[HSEsol] η-carbide-type Ti4Cu2O: highest spin moment of any atom = 0.443 Bohr magnetons
[optPBE-vdW] mcbirneyite (Cu3V2O8) (remark: doubtful: the moment doesn't fit the electron count, so bands are partly filled on this k-mesh): highest spin moment of any atom = 0.552 Bohr magnetons